In₃GaPAs₂Sb [Pm] / hybrid DFT (HSE06) (remark: doubtful: it includes the strain energy of another functional's geometry) / alloy formation enthalpy from the Pm parent compounds Ga₄PAs₂Sb and In₄PAs₂Sb -5.097 meV per atom